{"compound": "diffusion of the pair of substitutional S and a vacancy on Si sites along the coincidence interface of C54 TiSi2(001) with Ru(0001)", "system": "matched at 1:3 surface cells, rotated by 29.9°, Ru strained by 2% and 1.4%, with a the shortest axis and c the longest", "method": "GGA-PBEsol", "remark": "the same calculation in r2SCAN missed its lab check; an idealized interface", "migration energy along [110] [eV]": 0.51, "Ea for in-plane migration perpendicular to [110] [eV]": 0.51, "migration barrier along the easiest direction, referenced to bulk [eV]": -0.48, "migration barrier in the easiest direction minus the bulk's, plus the segregation energy [eV]": -0.77}
{"compound": "zincblende indium(III) phosphide", "system": "Pt diffusing interstitially, path: the lowest for long-range travel, charge 0", "method": "r²SCAN", "migration energy ΔEm [eV]": 0.89}
{"compound": "diffusion of the interstitial Cu along the (10-13) twin boundary in WC-type TaN", "method": "GGA-PBEsol", "remark": "not checked against measurements", "migration energy along [1-210] [eV]": 1.35, "migration energy along [30-3-2] [eV]": 6.35}
{"compound": "niobium disilicide", "space_group": "P6222", "system": "K diffusion via vacancies, substitutional on the Si site, paired with V_Si", "method": "optB86b-vdW on r2SCAN geometries", "remark": "not checked against measurements; activation energies built on it missed their lab check", "migration energy along [001] [eV]": 2.21, "upper bound on the migration barrier for three-dimensional diffusion [eV]": 2.50, "highest saddle-point energy for solute jumps, relative to the most stable solute–vacancy pair [eV]": 2.09}
{"compound": "Zr", "space_group": "P63/mmc", "system": "K migration by the vacancy mechanism, on Zr's site, paired with a vacancy of Zr", "method": "r²SCAN", "remark": "not checked against measurements", "activation energy for migration in three dimensions [eV]": 1.05, "highest saddle-point energy for solute jumps, relative to the most stable solute–vacancy pair [eV]": 1.05, "vacancy–solute binding energy, positive for attraction [eV]": 0.68}
{"compound": "Ti adatom on TiSi2(110) (C49 structure, Si-terminated)", "system": "surface atoms repositioned to the most stable arrangement identified in the cell of the ideal termination", "method": "RPBE", "remark": "the same calculation in r2SCAN missed its lab check on pure metals' adatoms; its lowest form is Si vacancy plus Ti on Si's site plus 2 × Si adatom; a lower path may exist; a lower form of the defect may exist; may not be converged with the cell's size; uses lower magnetic states in which it wasn't relaxed; this form of the face wouldn't be stable in equilibrium", "migration energy along [001] [eV]": 1.18, "ΔEf + ΔEm for diffusive transport along [001], stoichiometric crystal at 300 °C [eV]": 2.22, "ΔE_mig (∥ [001], relative to lowest metastable state on path) [eV]": 0.92, "transition state energy ETS along [001] with the unreconstructed defect as the energy zero [eV]": 0.70, "hopping barrier across [001] [eV]": 2.30, "ΔEf + ΔEm for diffusive transport perpendicular to [001], stoichiometric crystal at 300 °C [eV]": 3.34}
{"compound": "diffusion of the N self-interstitial along the Σ17 (410)[001] symmetric tilt grain boundary in rock-salt TiN", "method": "GGA-PBEsol", "remark": "not checked against measurements", "migration energy along [001] [eV]": 0.81}
{"compound": "AlTi2C", "space_group": "P63/mmc", "system": "Li diffusion via vacancies, substitutional on the Al site, paired with V_Al", "method": "r²SCAN", "remark": "not checked against measurements; a structure wasn't relaxed in its final electronic state; activation energies built on it missed their lab check", "barrier to migration parallel to the (001) plane [eV]": 0.79, "highest saddle-point energy for solute jumps, relative to the most stable solute–vacancy pair [eV]": 0.48}
{"compound": "titanium monosilicide", "space_group": "Pnma", "system": "Co diffusion via vacancies, replacing titanium, paired with a titanium vacancy, with b < c < a", "method": "RPBE on r2SCAN geometries", "remark": "not checked against measurements; activation energies built on it missed their lab check", "migration energy along [010] [eV]": 3.00, "upper bound on the migration barrier for three-dimensional diffusion [eV]": 3.42, "highest saddle-point energy for solute jumps, relative to the most stable solute–vacancy pair [eV]": 1.26}
{"compound": "Al3Ni2", "space_group": "P-3m1", "system": "Co diffusion via vacancies, substitutional on the Ni site, paired with V_Ni", "method": "optB86b-vdW on r2SCAN geometries", "remark": "not checked against measurements; activation energies built on it missed their lab check", "barrier to migration parallel to the (001) plane [eV]": 2.70, "upper bound on the migration barrier for three-dimensional diffusion [eV]": 2.71, "highest saddle-point energy for solute jumps, relative to the most stable solute–vacancy pair [eV]": 2.71}
{"compound": "Pt vacancies on Si-terminated Pt2Si(110) (I4/mmm)", "system": "ideal surface with the energetically preferred termination", "method": "RPBE", "remark": "the same calculation in r2SCAN missed its lab check on pure metals' adatoms; may not be converged with the cell's size", "hopping barrier across [-110] [eV]": 1.06, "ΔEf + ΔEm for diffusive transport perpendicular to [-110], stoichiometric crystal at 300 °C [eV]": 1.55}
{"compound": "HfB2", "space_group": "P6/mmm", "system": "Mo migration by the interstitial mechanism", "method": "PBEsol on r2SCAN geometries", "remark": "not checked against measurements; a lower path may be missing", "barrier to migration parallel to the (001) plane [eV]": 1.83, "upper bound on the migration barrier for three-dimensional diffusion [eV]": 2.07, "Em for the direct interstitial mechanism, solute never residing on a host site [eV]": 0.86}
{"compound": "diffusion of the pair of substitutional Ge and a vacancy on Ni sites in bulk CsCl-type NiAl", "method": "GGA-PBEsol", "remark": "not checked against measurements", "activation barrier for migration [eV]": 2.72}
{"compound": "Ni2Si", "space_group": "Pnma", "system": "Ir migration by the vacancy mechanism, on Ni's site, paired with a vacancy of Ni, axes b < a < c", "method": "optB86b-vdW on r2SCAN geometries", "remark": "not checked against measurements; activation energies built on it missed their lab check", "migration energy along [010] [eV]": 1.35, "upper-bound migration barrier for diffusion in the (100) plane [eV]": 1.93, "upper bound on the migration barrier for three-dimensional diffusion [eV]": 2.12, "highest saddle-point energy for solute jumps, relative to the most stable solute–vacancy pair [eV]": 1.35}
{"compound": "tantalum disilicide", "space_group": "P6222", "system": "Fe diffusing interstitially", "method": "PBEsol on r2SCAN geometries", "remark": "not checked against measurements", "migration energy along [001] [eV]": 2.70, "activation energy for migration in three dimensions [eV]": 2.80, "solution energy at the highest saddle point, relative to bulk Fe [eV]": 4.13}
{"compound": "AlTiN2", "space_group": "I41/amd", "system": "In diffusion via vacancies, ordered-alloy cell, substitutional defect at N as a complex with a N monovacancy", "method": "RPBE on r2SCAN geometries", "remark": "not checked against measurements; an upper bound; activation energies built on it missed their lab check", "migration energy along [010] [eV]": 3.16, "upper bound on the migration barrier for three-dimensional diffusion [eV]": 3.19, "highest saddle-point energy for solute jumps, relative to the most stable solute–vacancy pair [eV]": 1.59}
{"compound": "TiRu", "space_group": "Pm-3m", "system": "Li diffusion via vacancies, substitutional on the Ru site, paired with V_Ru", "method": "r²SCAN", "remark": "not checked against measurements; an upper bound; activation energies built on it missed their lab check", "activation energy for migration in three dimensions [eV]": 4.20, "highest saddle-point energy for solute jumps, relative to the most stable solute–vacancy pair [eV]": 2.56}
{"compound": "copper dialuminide", "space_group": "I4/mcm", "system": "Y diffusion via vacancies, substitutional on the Al site, paired with V_Al", "method": "r²SCAN", "remark": "not checked against measurements; an upper bound; activation energies built on it missed their lab check", "barrier to migration parallel to the (110) plane [eV]": 2.17, "upper bound on the migration barrier for three-dimensional diffusion [eV]": 2.62, "highest saddle-point energy for solute jumps, relative to the most stable solute–vacancy pair [eV]": 1.88}
{"compound": "ruthenium monosilicide", "space_group": "Pm-3m", "system": "Cr diffusion via vacancies, substitutional on the Si site, paired with V_Si", "method": "RPBE on r2SCAN geometries", "remark": "not checked against measurements; activation energies built on it missed their lab check", "activation energy for migration in three dimensions [eV]": 3.54, "highest saddle-point energy for solute jumps, relative to the most stable solute–vacancy pair [eV]": 3.54}
{"compound": "divanadium nitride", "space_group": "P-31m", "system": "Rh diffusion via vacancies, on the V sublattice, in a pair with one V vacancy", "method": "r²SCAN", "remark": "not checked against measurements; activation energies built on it missed their lab check", "barrier to migration parallel to the (001) plane [eV]": 2.69, "upper bound on the migration barrier for three-dimensional diffusion [eV]": 2.88, "highest saddle-point energy for solute jumps, relative to the most stable solute–vacancy pair [eV]": 1.89}
{"compound": "tantalum metal", "space_group": "P42/mnm", "system": "Fe diffusing interstitially", "method": "RPBE on r2SCAN geometries", "remark": "not checked against measurements; activation energies built on it missed their lab check", "activation energy for migration in three dimensions [eV]": 1.21}
{"compound": "vanadium mononitride", "space_group": "P-6m2", "system": "Re diffusion via vacancies, on the V sublattice, in a pair with one V vacancy", "method": "r²SCAN", "remark": "not checked against measurements; activation energies built on it missed their lab check", "migration energy along [001] [eV]": 3.25, "upper bound on the migration barrier for three-dimensional diffusion [eV]": 4.41, "highest saddle-point energy for solute jumps, relative to the most stable solute–vacancy pair [eV]": 3.25}
{"compound": "molybdenum monophosphide", "space_group": "P-6m2", "system": "In diffusion via vacancies, substitutional on the P site, paired with V_P", "method": "RPBE on r2SCAN geometries", "remark": "not checked against measurements; activation energies built on it missed their lab check", "barrier to migration parallel to the (001) plane [eV]": 1.85, "upper bound on the migration barrier for three-dimensional diffusion [eV]": 4.08, "highest saddle-point energy for solute jumps, relative to the most stable solute–vacancy pair [eV]": 1.85}
{"compound": "diffusion of the pair of substitutional Zn and a vacancy on Si sites along the coincidence interface of tetragonal MoSi2(110) with Ti-terminated TiN(111)", "system": "4:9 surface unit cells, twist angle 0.1°, in-plane strain in TiN of 0.9% and 0.6%", "method": "RPBE", "remark": "the same calculation in r2SCAN missed its lab check; an idealized interface", "migration energy along [-111] [eV]": 1.87, "Ea for in-plane migration perpendicular to [-111] [eV]": 1.87, "migration barrier along the easiest direction, referenced to bulk [eV]": 1.29}